Calculated properties

- TaPt (space group Cmcm), (110) surface, 5.4 Å film: PBEsol E$_{surf}$ 2.3 J m-2
- Ti$_4$FeNi (space group Cmmm, no. 65), (100) face, 8.4 Å film: r2SCAN E$_{surf}$ 2.0 J m-2
- Sr4SbTe2Cl (space group I4/mmm), (100) surface, 13.0 Å film: SevenNet-0 (machine-learned potential) E$_{surf}$ 0.2 J m-2
- Sc$_2$PtPdGa$_4$ (space group Amm2, no. 38), (010) face, 6.3 Å film: PBEsol E$_{surf}$ 1.7 J m-2
- Ca$_4$AgCuN$_2$ (space group Amm2, no. 38), (010) face, 3.5 Å film: optB88-vdW (remark: doubtful: it includes the strain energy of another functional's geometry) E$_{surf}$ 1.0 J m-2
- Cu$_2$GeSTe$_2$ (space group Imm2, no. 44), (100) face, 8.3 Å film: PBEsol E$_{surf}$ 0.4 J m-2
- LiHTe (space group Pmc2$_1$, no. 26), (110) face, 11.2 Å film: PBEsol E$_{surf}$ 0.2 J m-2
- Ba$_2$AuCuAs$_2$ (space group P-6m2, no. 187), (11-20) face, 6.6 Å film: SG4 (remark: doubtful: it includes the strain energy of another functional's geometry) E$_{surf}$ 0.8 J m-2
- AcZn$_2$VN$_4$ (space group I-42m, no. 121), (100) face, 5.3 Å film: PBEsol E$_{surf}$ 1.2 J m-2
- Hf2IrSi2 (space group Immm), (100) surface, 3.8 Å film: PBEsol E$_{surf}$ 2.6 J m-2
- In$_2$GaNSb$_2$ (space group P3m1, no. 156), (11-20) face, 8.2 Å film: PBEsol E$_{surf}$ 0.2 J m-2
- LiTiSi2O6 (space group C2/c), (001) surface, 9.9 Å film: MACE-MPA-0+D3(BJ) (machine-learned potential) E$_{surf}$ 1.6 J m-2
- HfPdAgAl (space group F-43m, no. 216), (110) face, 6.8 Å film: PBEsol E$_{surf}$ 1.6 J m-2
- Ag$_4$Cu (space group Cmcm, no. 63), (100) face, 7.9 Å film: r2SCAN E$_{surf}$ 1.1 J m-2
- Hf$_4$CN$_3$ (space group P-3m1, no. 164), (10-10) face, 8.2 Å film: r2SCAN E$_{surf}$ 2.4 J m-2
- L10 VRh, (101) face, 8.7 Å film: PBEsol E$_{surf}$ 2.6 J m-2
- Ca2GeS4 (space group Fddd), (001) surface, 11.3 Å film: r2SCAN E$_{surf}$ 0.4 J m-2
- PtNi$_2$ (space group C2/m, no. 12), (100) face, 15.4 Å film: PBEsol E$_{surf}$ 2.6 J m-2
- MgZrRh (space group P4/nmm), (100) surface, 16.2 Å film: HSE12s (remark: doubtful: it includes the strain energy of another functional's geometry) E$_{surf}$ 1.9 J m-2
- CsCdAs (space group P4/nmm, no. 129), (100) face, 6.9 Å film: PBEsol E$_{surf}$ 0.4 J m-2
- MoVC$_2$ (space group P-3m1, no. 164), (10-10) face, 12.4 Å film: r2SCAN E$_{surf}$ 2.1 J m-2
- SrIrZnSn (space group R3m), (11-20) surface, 6.6 Å film: MACE-MPA-0 (machine-learned potential) E$_{surf}$ 0.8 J m-2
- BaGeAs (space group P-6m2, no. 187), (11-20) face, 13.7 Å film: r2SCAN E$_{surf}$ 0.2 J m-2
- MgCdSe$_2$ (space group Cm, no. 8), (010) face, 10.6 Å film: optB86b-vdW (remark: doubtful: it includes the strain energy of another functional's geometry) E$_{surf}$ 0.5 J m-2